DFT results

r2SCAN predicts that InSbSe (Pm) (remark: signs depend on the cell's orientation) has a nonlinear optical coefficient d11 of -24.6 pm/V, a nonlinear optical coefficient d12 of 20.6 pm/V, a nonlinear optical coefficient d32 of -10.1 pm/V, a nonlinear optical coefficient d13 of 9.21 pm/V, a nonlinear optical coefficient d33 of -5.69 pm/V and a nonlinear optical coefficient d31 of -5.57 pm/V.

r²SCAN+U and HSE06 predicts that Ba2CoRuO6 (C2/m, no. 12) has a total (electronic + ionic) dielectric constant of 23.3.